Calculated properties

The reaction In (second layer) + Ge (top layer) → In (top layer) + Ge (second layer) (direct exchange between the top two layers; the two bonded atoms swap places directly, with no adatom or vacancy to help) on clean Ge(001)-2×1 (2.56 nm² cell) was studied in RPBE//r2SCAN+rVV10 (remark: not checked against measurements; the reference surface relaxed to a lower form), where its activation barrier equals 0.39 eV.

Within r2SCAN+rVV10, the ligand transfer F* + Ga(NMe2)3 → NMe2* + GaF(NMe2)2, which hands NMe2 to a top Al atom (originally bonded to 3 O and 3 F) on fluorinated α-Al$_{2}$O$_{3}$(0001) with 15.3 F/nm² (1.37 nm² slab cell) (remark: this method missed its lab check on barriers; a surface atom is also pulled from its site; no saddle was found; the product has a lower form) is found to have an activation barrier (from the adsorbed state) of 3.47 eV and an overall barrier (largest rise from any state to a later one, desorption included) of 3.47 eV.

The reaction SnH3* → SnH2* + H* (decomposition of an adsorbed fragment; the group's H moves to a surface Si atom that is three or more bonds from its site, and its Sn atom bonds to a surface Si atom that is two bonds from its site) at the two atoms of one dimer (Si-SnH3 and Si-H) on otherwise clean Si$_{0.5}$Ge$_{0.5}$(001)-2×1 with its in-plane lattice constant fixed to that of Si (strain −2.0%) (in-plane supercell area 2.36 nm²) was studied in RPBE//r2SCAN+rVV10 (remark: r2SCAN+rVV10 missed its lab check on barriers; a state with two lone dangling bonds may have a lower, spin-polarized form; one random arrangement of the alloy), where its activation barrier equals 0.45 eV and its reverse barrier equals 1.19 eV.

Within r2SCAN+rVV10, the reaction AsH2* → AsH* + H* (decomposition of an adsorbed fragment; the group's H moves to a surface Ge atom that is bonded to its site, and its As atom bonds to a surface Ge atom that is bonded to its site) at neighbouring atoms of two dimers in one row (Ge-AsH2 and Ge-H) on otherwise clean Ge(001)-2×1 (2.56 nm² cell) (remark: this method missed its lab check on barriers) is found to have an activation barrier of 0.53 eV and a reverse barrier of 0.74 eV.

Within HSE06-D3(BJ)//r2SCAN+rVV10, the reaction InMe2* → InMe* + Me* (further dissociation; following InMe3 → InMe2* + Me*; the grafted In is bonded to two O of the surface) on clean w-ZnO(10-10) (in-plane supercell area 1.34 nm²) (remark: not checked against measurements) is found to have an activation barrier of 0.87 eV.

The reaction N-H* + HfI4 → N-HfI3* + HI (first ligand exchange) on β-Si$_{3}$N$_{4}$(0001) surface with 6.0 NH$_{2}$/nm² and 6.0 NH/nm² (in-plane supercell area 1.50 nm²) was studied in r2SCAN+rVV10 (remark: this method missed its lab check on barriers; a lower path may exist), where its activation barrier (from the adsorbed state) equals 0.50 eV.

The reaction CH3* + H* → CH4(g) (recombinative desorption) at a threefold atom at the trench's edge and the dimer atom that it bears (In-CH3 and As-H) on otherwise clean InAs(001)-β2(2×4) surface (in-plane supercell area 2.96 nm²) was studied in r2SCAN+rVV10 (remark: this method missed its lab check on barriers; a higher saddle may lie on the way), where its activation barrier equals 1.63 eV and its reverse barrier (from the adsorbed products) equals 2.17 eV.

Within rev-vdW-DF2 on r2SCAN+rVV10 geometries, the reaction Sn-O + H2 → Sn-H + H-O of one molecule with one Sn-O bond in amorphous SnO2 (at the bond with the lowest transition state found) (remark: barely checked against measurements; a learned potential made the glass; probably about 0.2 eV too low, to judge by coupled cluster on molecules; the search is unsure in glasses with a metal; reducing the cations instead may be far more favourable; the attacked bond doesn't fully break; the H passes by way of another atom) is found to have an activation barrier (from the molecule's lowest state beside the bond) of 0.14 eV.

Within HSE06-D3(BJ)//r2SCAN+rVV10 with a ωB97M-V cluster correction, the reaction GeH3SiH3(g) + H* → GeH3* + SiH4(g) (exchange with a surface group; the molecule's Ge atom gives one of its own H atoms to the leaving group, and takes the surface's) at a surface Si atom on H-terminated Si(001)-(2×1) (A$_{cell}$ = 2.36 nm²) (remark: not checked against measurements) is found to have an activation barrier (from the adsorbed state) of 1.71 eV, a transition-state energy (relative to the separated reactants) of 1.21 eV, a reverse barrier (from the adsorbed products) of 1.80 eV and an overall barrier (largest rise from any state to a later one, desorption included) of 1.71 eV.

The etch step (*O)2SiF(OH) + HCl(g) → (*O)2SiClF + H2O(g) (HCl replacing OH) on OH-terminated a-SiO$_{2}$, 4.1 OH/nm² (Si site with initial d(Si–F) = 1.59 Å and d(Si–O) = 1.59, 1.61, 1.63 Å, 1.45 nm² supercell) was studied in RPBE//r2SCAN+rVV10 (remark: r2SCAN+rVV10 missed its lab check on barriers; one patch of a glass that a learned potential made; one site of one small amorphous model; the reference surface relaxed to a lower form; the surface is metastable, as it has a lower form), where its activation barrier (from the adsorbed state) equals 1.10 eV.

Within RPBE//r2SCAN+rVV10, the reaction O-H* + SiMe3(NHSiMe3) → O-SiMe3* + SiMe3(NH2) (first ligand exchange) on a-InGaZnO$_{4}$ surface with an areal OH density of 6.9 × 10¹⁴ cm⁻² (A$_{cell}$ = 1.16 nm²) (remark: r2SCAN+rVV10 missed its lab check on barriers; one patch of a glass that a learned potential made) is found to have an activation barrier (from the adsorbed state) of 1.06 eV, a transition-state energy (relative to the separated reactants) of 1.36 eV, a reverse barrier (from the adsorbed products) of 1.12 eV and an overall barrier (largest rise from any state to a later one, desorption included) of 1.36 eV.

Within r2SCAN on r2SCAN+rVV10 geometries, the reaction Si-C + CH3OH → Si-OCH3 + H-C of one molecule with one Si-C bond in amorphous SiBCN with 8 at.% H (Si$_{28}$B$_{24}$N$_{54}$C$_{8}$H$_{10}$ model) (one bond picked for low TS energy, r = 1.82 Å, attacked Si coordination: 3 N + 1 C, leaving C coordination: 1 B + 2 Si (106°, 133° to the bond)) (remark: barely checked against measurements; the glass is a bond-switching model; other bonds change too; this glass's gap and easiest reactions may be those of defects; probably about 0.2 eV too low, to judge by coupled cluster on molecules; the attacked bond doesn't fully break) is found to have an activation barrier (from the molecule's lowest state beside the bond) of 0.68 eV.

The reaction N2H4 → NHNH2* + H* (dissociative adsorption) on bare Al(111) facet (in-plane supercell area 1.10 nm²) was studied in RPBE//r2SCAN+rVV10 (remark: r2SCAN+rVV10 missed its lab check on barriers), where its activation barrier (from the adsorbed state) equals 1.16 eV, its transition-state energy (relative to the separated reactants) equals 0.79 eV and its reverse barrier equals 1.11 eV.

The ligand transfer Cl* + Hacac → acac* + HCl, which hands acac to a top Zn atom (originally bonded to 4 Cl) on δ-ZnCl$_{2}$(100) surface (1.82 nm² slab cell) was studied in rev-vdW-DF2//r2SCAN+rVV10 (remark: r2SCAN+rVV10 missed its lab check on barriers; a lower path may exist), where its activation barrier (from the adsorbed state) equals 1.46 eV, its transition-state energy (relative to the separated reactants) equals 0.83 eV and its reverse barrier (from the adsorbed products) equals 0.25 eV.

Within rev-vdW-DF2 on r2SCAN+rVV10 geometries, the reaction La-O + H2 → La-H + H-O of one molecule with one La-O bond in a-La$_{2}$Si$_{2}$O$_{7}$ (for one 2.53 Å bond chosen as representative, with 8 O around the La under attack and 4 La around the leaving O, at 93°, 103° and 111° to the bond) (remark: barely checked against measurements; a learned potential made the glass; other bonds change too; probably about 0.2 eV too low, to judge by coupled cluster on molecules; the search is unsure in glasses with a metal) is found to have an activation barrier (from the molecule's lowest state beside the bond) of 1.59 eV.

Within ωB97M-V//r2SCAN+rVV10, the reaction Cl* + H* → HCl(g) (recombinative desorption) at two top atoms that face each other across a trough (Al-Cl and Sb-H) on otherwise unpassivated AlSb(110) surface (in-plane supercell area 1.61 nm²) (remark: r2SCAN+rVV10 missed its lab check on barriers; a lower path may exist; no saddle was found) is found to have an activation barrier of 1.39 eV.

Within HSE06-D3(BJ)//r2SCAN+rVV10, the reaction O-H* + Zr(NMe2)4 → O-Zr(NMe2)3* + HNMe2 (first ligand exchange) on monoclinic ZrO$_{2}$(-111), hydroxylated with 2.3 nm⁻² terminal OH, 2.3 nm⁻² bridging OH and 2.3 nm⁻² H$_{2}$O (in-plane supercell area 1.33 nm²) (remark: r2SCAN+rVV10 missed its lab check on barriers; a barrierless path may exist; a lower path may exist; other bonds change too) is found to have an activation barrier (from the adsorbed state) of 0.03 eV, a transition-state energy (relative to the separated reactants) of -1.65 eV and a reverse barrier (from the adsorbed products) of 0.20 eV.

The etch step F2(g) → 2 F (together on 1 Hf), with the surface's Hf-O and O-O formed, and O-Hf parted (F2 breaking its F-F bond) on bare amorphous HfO2 (1.19 nm² cell) was studied in r2SCAN+rVV10 (remark: not checked against measurements; no saddle was found; one patch of a glass that a learned potential made), where its activation barrier (from the start of the path) equals 0.00 eV.

Within rev-vdW-DF2//r2SCAN+rVV10, the reaction Ta(NMe2)5 → Ta(NMe2)4* + NMe2* (dissociative adsorption) on bare anatase TiO2(101) (1.16 nm² cell) (remark: r2SCAN+rVV10 missed its lab check on barriers; a lower path may exist; crowded by its periodic images) is found to have an activation barrier (from the adsorbed state) of 0.67 eV, a transition-state energy (relative to the separated reactants) of -0.38 eV, a reverse barrier of 0.92 eV and an overall barrier (largest rise from any state to a later one) of 0.67 eV.

The etch step (*N)2(*NH)GaF → the surface without it + GaF(g) (GaF leaving; once the site has reacted with 1 HF) on bare (10-10)-oriented GaN substrate (A$_{cell}$ = 0.99 nm²) was studied in HSE06-D3(BJ)//r2SCAN+rVV10 (remark: not checked against measurements; a spin crossing wasn't calculated; it's only for a move to another site; the saddle may be that of another motion), where its activation barrier equals 3.84 eV, its reverse barrier (from the adsorbed products) equals 0.13 eV and its overall barrier (largest rise from any state to a later one, desorption included) equals 7.00 eV.

The ligand transfer F* + SiCl4 → Cl* + SiFCl3, which hands Cl to a top Al atom (originally bonded to 5 F; already with 1 Cl in place of as many F) on α-AlF$_{3}$(01-12), five-coordinated site (1.92 nm² slab cell) was studied in ωB97M-V//r2SCAN+rVV10 (remark: r2SCAN+rVV10 missed its lab check on barriers; other bonds change too; the barrier may be largely the molecule's release from another site), where its activation barrier (from the adsorbed state) equals 0.47 eV, its transition-state energy (relative to the separated reactants) equals -0.22 eV and its reverse barrier (from the adsorbed products) equals 0.16 eV.

Within r2SCAN+rVV10, the reaction O-ZnCl* + H2O → O-Zn(OH)* + HCl (co-reactant's ligand exchange; following O-H* + ZnCl2 → O-ZnCl* + HCl; the grafted Zn is bonded to one O and two OH of the surface) on hydroxylated β-Ga2O3(010), with 5.8 terminal OH and 5.8 bridging OH per nm² (1.37 nm² cell) (remark: this method missed its lab check on barriers; the barrier may be largely the molecule's release from another site; the reference surface relaxed to a lower form) is found to have an activation barrier (from the adsorbed state) of 1.53 eV, a transition-state energy (relative to the separated reactants) of 0.65 eV, a reverse barrier (from the adsorbed products) of 0.00 eV and an overall barrier (largest rise from any state to a later one, desorption included) of 1.80 eV.

Within rev-vdW-DF2//r2SCAN+rVV10, the reaction F* + SiMe3* → SiMe3F (ligand's removal by a reducing agent's fragment; following SiMe3F → SiMe3* + F*; the grafted Si is bonded to three W of the surface) on bare W(110) facet (in-plane supercell area 1.13 nm²) (remark: not checked against measurements) is found to have an activation barrier of 0.75 eV.

The reaction Al(CH3)3(g) → Al(CH3)2* + CH3* (dissociative adsorption; Al(CH3)2 goes to the In rest atom and CH3 to the In adatom) at an adatom and the nearest rest atom (bare In and bare In) on 2×2 In adatom structure of clean InN(0001) (in-plane supercell area 1.30 nm²) was studied in HSE06-D3(BJ)//r2SCAN+rVV10 (remark: r2SCAN+rVV10 missed its lab check on barriers), where its activation barrier (largest rise from a minimum to a saddle) equals 0.22 eV, its transition-state energy (relative to the separated reactants) equals -1.34 eV, its reverse barrier (from an intermediate) equals 0.13 eV and its overall barrier (largest rise from any state to a later one) equals 0.22 eV.